Computed values

compound & case & method & remark & result \\
\hline
a Si vacancy with added 2 H near the interface of Si4O5N2 on Si(001) & 1.0 Å into the Si from interface 1 & HSE06 hybrid DFT & one site in one model & M_tot (spin) for charge state 0 0.00 Bohr magnetons \\
interstitial H near the interface of SiO2 on relaxed Si0.75Ge0.25(001) & Si0.75Ge0.25, 8.6 Å from interface 1, bonding to Si: 2 at charge +1, 1 at charge -1 & HSE06 hybrid DFT & one site in one model; its depth differs with its charge & M_tot (spin) for charge state -1 0.00 Bohr magnetons; shortest interatomic distance from the H atom to a bonded neighbour, Si, charge state -1 1.666 Å; q_IAO(H), charge state -1 -0.22 e \\
substitutional nitrogen (N_O) with additional hydrogen near the a-HfO2/a-In2O3 heterointerface & within non-crystalline In2O3, 5.5 Å from interface no. 1 & HSE06 hybrid DFT & one site in one model; the passivant doesn't stay bonded at the defect & M_tot (spin) for charge state +4 0.00 Bohr magnetons \\
interstitial H near the interface of Al2O3 on In-terminated InAs(001) & 0.1 Å into the amorphous Al2O3 from interface 2, the lower cation-terminated (001) face of InAs against Al2O3, bonded to 1 O at charge +1, bonded to 1 O at charge -1 & HSE06 hybrid DFT & one site in one model; the H stays a proton, with its electrons on the stack's own atoms; a charge may be bound only by the small cell & M_tot (spin) for charge state 0 1 Bohr magnetons; shortest interatomic distance from the H atom to a bonded neighbour, O, charge state 0 0.967 Å; q_IAO(H), charge state 0 0.37 e; largest atomic Hirshfeld spin population, on In, charge state 0 0.20 Bohr magnetons \\
one Br atom on a suspended h-BN monolayer with a V_B whose 3 rim atoms are O-substituted & at its landing site & rev-vdW-DF2 on r²SCAN+rVV10 geometries & - & total magnetic moment 1 Bohr magnetons \\
an O vacancy near the interface of amorphous HfO2 on amorphous Al2O3 & 0.1 Å into the amorphous Al2O3 from interface 1, at a site bonded to 1 Al + 2 Hf & HSE06 hybrid DFT & one site in one model & M_tot (spin) for charge state +1 1 Bohr magnetons; shortest distance between Hf atoms on opposite sides of the vacancy, charge state +1 3.19 Å; largest atomic Hirshfeld spin population, on Al, charge state +1 0.30 Bohr magnetons \\
interstitial Si near the interface of HfO2/SiO2 on Si(001) & 2.5 Å into the amorphous HfO2 from interface 2, the first interface of SiO2 with HfO2, bonded to 1 Hf + 3 O at charge +2, bonded to 1 Hf + 3 O at charge 0 & HSE06 hybrid DFT & one site in one model & M_tot (spin) for charge state 0 0.00 Bohr magnetons; shortest interatomic distance from the Si atom to a bonded neighbour, O, charge state 0 1.703 Å; q_IAO(Si), charge state 0 0.94 e \\
V_As near the interface of coherently strained In0.5Al0.5As on In0.5Ga0.5As(001) & d_int = 3.7 Å in In0.5Ga0.5As (interface #1), 1NN shell: 2 Ga, 2 In & HSE06 hybrid DFT & one site in one model & M_tot (spin) for charge state -1 0.00 Bohr magnetons; shortest distance between neighbouring atoms across the vacancy, Ga-In, charge state -1 2.83 Å \\
an adatom of Fe on free-standing monolayer 2H-MoTe2 & - & HSE06 hybrid DFT & the same atoms are lower as another defect; the spin is unsure; such sites, shapes and spins missed their lab check & total spin magnetization for charge state 0 4 Bohr magnetons \\
interstitial O atom near the interface of a SiO2 layer on Si(111) & host a-SiO2, depth from interface 1: 6.2 Å, bonded neighbors: 2 Si at q = 0, 2 Si at q = -2 & HSE06 hybrid DFT & one site in one model; its depth differs with its charge & M_tot (spin) for charge state -2 0.00 Bohr magnetons; shortest interatomic distance from the O atom to a bonded neighbour, Si, charge state -2 1.584 Å; q_IAO(O), charge state -2 -0.95 e \\
substitutional nitrogen (N_O) near the interface in an amorphous Al2O3-on-InGa3Zn2O8 stack, both layers amorphous & z = 1.1 Å into a-InGa3Zn2O8 (z = 0 at interface 1), bonding neighbors: 2 Ga, 1 In & HSE06 hybrid DFT & one site in one model; its depth differs with its charge & M_tot (spin) for charge state +4 1 Bohr magnetons; shortest interatomic distance from the N atom to a bonded neighbour, O, charge state +4 1.308 Å; q_IAO(N), charge state +4 0.18 e; largest atomic Hirshfeld spin population, on N, charge state +4 0.55 Bohr magnetons \\
N on O's site with added H near the interface of amorphous Al2O3 on amorphous InGaZn4O7 & 6.4 Å into the amorphous InGaZn4O7 from interface 1 & HSE06 hybrid DFT & one site in one model & M_tot (spin) for charge state +6 0.00 Bohr magnetons \\
interstitial O near the interface of SiO2 on the polar faces of 4H-SiC & 4.6 Å into the 4H-SiC from interface 1, the Si face, (0001), of 4H-SiC against SiO2, bonded to 1 C + 1 Si at charge 0, bonded to 3 Si at charge -2 & HSE06 hybrid DFT & one site in one model & M_tot (spin) for charge state -2 0.00 Bohr magnetons; shortest interatomic distance from the O atom to a bonded neighbour, Si, charge state -2 1.714 Å; q_IAO(O), charge state -2 -0.97 e \\
one S atom on free-standing monolayer 1H-WS2 with one S vacancy in the upper face & at the transition state for passing through & r²SCAN+rVV10 & bonds of the sheet break open; the guest pulls one of the sheet's atoms from its place; changing places with one of the sheet's atoms may be far easier & total magnetic moment 0.00 Bohr magnetons \\
N3≡Ga• dangling bond near the Si3N4/GaN(1-100) interface & located in GaN, interface 1 at a distance of 0.6 Å & HSE06 hybrid DFT & one site in one model & M_tot (spin) for charge state 0 1 Bohr magnetons; shortest interatomic distance from the Ga atom to a bonded neighbour, N, charge state 0 1.997 Å; q_IAO(Ga), charge state 0 0.55 e; largest atomic Hirshfeld spin population, on Ga, charge state 0 0.45 Bohr magnetons \\
amorphous Al2O3/bixbyite In2O3(001) heterostructure containing a near-interface C_O center with extra H & 2.5 Å away from interface 1, within the bixbyite In2O3 & HSE06 hybrid DFT & one site in one model & M_tot (spin) for charge state 0 1 Bohr magnetons; largest atomic Hirshfeld spin population, on C, charge state 0 0.56 Bohr magnetons \\
germanium monovacancy near the interface of Al2O3 with the (001) face of germanium & on the Ge side, 3.3 Å from interface 1 (Al2O3 on the top (001) face of Ge), site with 4 Ge nearest neighbors & HSE06 hybrid DFT & one site in one model; the defect moves or rebonds away from this site; its rebonding leaves an atom further out short of a bond; a charge may be bound only by the small cell & M_tot (spin) for charge state -1 1 Bohr magnetons; shortest distance between Ge atoms on opposite sides of the vacancy, charge state -1 2.58 Å; largest atomic Hirshfeld spin population, on Ge, charge state -1 0.17 Bohr magnetons \\
an O vacancy near the interface of HfO2 on Ge(001) & 2.4 Å into the amorphous HfO2 from interface 1, the upper (001) face of Ge against HfO2, at a site bonded to 3 Hf & HSE06 hybrid DFT & one site in one model & M_tot (spin) for charge state +2 0.00 Bohr magnetons; shortest distance between Hf atoms on opposite sides of the vacancy, charge state +2 3.79 Å \\
an As dangling bond (backed by two Ga and one As) with added NH2 near the interface of Al2O3 on As-terminated GaAs(001) & 1.2 Å into the GaAs from interface 2, the lower As-terminated (001) face of GaAs against Al2O3 & HSE06 hybrid DFT & one site in one model; the passivant also bonds to other atoms & M_tot (spin) for charge state 0 0.00 Bohr magnetons \\
an N vacancy with added 2 H near the interface of Al2O3 on Al0.25Ga0.75N(0001) & 1.5 Å into the Al0.25Ga0.75N from interface 1, the Ga face, (0001), of Al0.25Ga0.75N against Al2O3 & HSE06 hybrid DFT & one site in one model; the passivant doesn't stay bonded at the defect; the defect moves or rebonds away from this site; its depth differs with its charge & M_tot (spin) for charge state +5 0.00 Bohr magnetons \\
O dangling bond (backed by one Hf) with added H near the interface of amorphous HfO2 on monolayer MoS2 & within non-crystalline HfO2, 2.0 Å from interface no. 1 & HSE06+D3(BJ) & one site in one model & M_tot (spin) for charge state 0 0.00 Bohr magnetons \\
an O vacancy with added H near the interface of orthorhombic Hf0.5Zr0.5O2(100) on amorphous SiO2 & 1.8 Å into the orthorhombic Hf0.5Zr0.5O2 from interface 2 & HSE06 hybrid DFT & one site in one model & M_tot (spin) for charge state 0 1 Bohr magnetons; shortest interatomic distance from the H atom to a bonded neighbour, Zr, charge state 0 2.002 Å; q_IAO(H), charge state 0 -0.31 e; largest atomic Hirshfeld spin population, on Zr, charge state 0 0.56 Bohr magnetons \\
V_O close to the interface of SiO2 with unstrained Si0.25Ge0.75(001) & a-SiO2 side, 2.9 Å from interface 2, site with 2 Si nearest neighbors & HSE06 hybrid DFT & one site in one model & M_tot (spin) for charge state +2 0.00 Bohr magnetons; shortest distance between Si atoms on opposite sides of the vacancy, charge state +2 4.78 Å \\
N_O near the interface of the SiO2-capped polar faces of Al0.25Ga0.75N & amorphous SiO2 on Al0.25Ga0.75N(000-1) (N face), interface no. 2, 2.5 Å from the interface into the SiO2, site with 2 Si nearest neighbours & HSE06 hybrid DFT & one site in one model & M_tot (spin) for charge state -1 0.00 Bohr magnetons; shortest interatomic distance from the N atom to a bonded neighbour, Si, charge state -1 1.699 Å; q_IAO(N), charge state -1 -1.10 e \\
single S atom on free-standing 1L h-BN with a four-atom vacancy of one N plus its three first neighbours & at the penetration transition state & HSE06-D3(BJ) on r²SCAN+rVV10 geometries & bonds of the sheet break open; the top is no saddle, but the path's highest minimum & total magnetic moment 0.00 Bohr magnetons; size of the largest atomic magnetic moment antiparallel to the main moment, integrated over its PAW sphere 0.56 Bohr magnetons; largest absolute atomic moment inside the PAW augmentation sphere 0.57 Bohr magnetons; calculated E_LUMO − E_HOMO at Γ (68 sheet atoms per periodic cell) 1.45 eV \\
substitutional nitrogen (N_O) with additional hydrogen near the a-SiO2/a-InGaZnO4 heterointerface & within non-crystalline SiO2, 1.3 Å from interface no. 1 & HSE06 hybrid DFT & one site in one model & M_tot (spin) for charge state 0 0.00 Bohr magnetons \\
vacant O site near the interface of (001)-oriented monoclinic ZrO2 on amorphous SiO2 & site 5.9 Å inside monoclinic ZrO2, counted from interface 2, coordinated to 3 Zr & HSE06 hybrid DFT & one site in one model & M_tot (spin) for charge state +2 0.00 Bohr magnetons; shortest distance between Zr atoms on opposite sides of the vacancy, charge state +2 3.68 Å \\
one H atom on free-standing monolayer 1H-WSe2 with one Se vacancy in the upper face & where it lands from below & RPBE-D3(0) on r²SCAN+rVV10 geometries & - & total magnetic moment 1 Bohr magnetons \\
near-interfacial N_i defect in a SiO2/Si3N4 stack & 1.2 Å deep in the amorphous SiO2 measured from interface #1, number of bonds: 1 to N for charge +3 e, 3 to Si for charge -3 e & HSE06 hybrid DFT & one site in one model; the defect moves or rebonds away from this site; its depth differs with its charge & M_tot (spin) for charge state +1 0.00 Bohr magnetons; shortest interatomic distance from the N atom to a bonded neighbour, Si, charge state +1 1.694 Å; q_IAO(N), charge state +1 -1.15 e \\
V_O defect in the interface region of HfO2 on GaN(0001) & 0.8 Å deep in a-HfO2 on Ga-face GaN (0001), interface 1, 1 Ga + 2 Hf neighbours & HSE06 hybrid DFT & one site in one model & M_tot (spin) for charge state +1 1 Bohr magnetons; shortest distance between neighbouring atoms across the vacancy, Ga-Hf, charge state +1 3.44 Å; largest atomic Hirshfeld spin population, on Ga, charge state +1 0.38 Bohr magnetons \\
Sn on Ga's site with added H near the interface of amorphous SiO2 on β-Ga2O3(-201) & distance into β-Ga2O3 from interface 1: 2.6 Å & HSE06 hybrid DFT & one site in one model & M_tot (spin) for charge state 0 0.00 Bohr magnetons \\
V_O+F near the a-Al2O3/SnO(001) interface & located in SnO, interface 1 at a distance of 2.7 Å & HSE06+D3(BJ) & one site in one model & M_tot (spin) for charge state +1 0.00 Bohr magnetons; shortest interatomic distance from the F atom to a bonded neighbour, Sn, charge state +1 2.280 Å; q_IAO(F), charge state +1 -0.54 e \\